First-principles data

Calculations on gaseous WF3Cl (name: chlorotrifluorotungsten) with ωB97M-V//ωB97X-D3(BJ) (remark: a ground state's spin is unsure) yield a ground-state spin multiplicity of 1.